Calculated properties

* thermal atomic layer deposition of Rh on Rh(211) using [RhCl(CO)2]2, O3 and H2, pulsed in that order, doses: 10 Pa for 2 s then 100 Pa for 10 s then 100 Pa for 10 s, with 5 s purges: a mean-field microkinetic model on optB88-vdW//rev-vdW-DF2 (worse than guessing on published processes) (remark: this model missed its lab check; every site acts as a step edge in the model; the model has no sink for the precursor's carbon, so any that stays limits growth) lower bound of the atomic layer deposition temperature window, scanned over 50–400 °C 50 °C
* (MeCp)Ir(CHD)/NH3 thermal ALD process for Ir on Ir(211), doses: 10 Pa for 2 s then 100 Pa for 10 s, with 5 s purges, chd: 1,3-cyclohexadiene: a mean-field microkinetic model on r2SCAN+rVV10//rev-vdW-DF2 (worse than guessing on published processes) (remark: this model missed its lab check; every site acts as a step edge in the model; the precursor already loosens a ligand as it lands; the model has no sink for the precursor's carbon, so any that stays limits growth; near this end, growth that counts as self-limited may still rise with the dose) lower bound of the atomic layer deposition temperature window, scanned over 50–400 °C 350 °C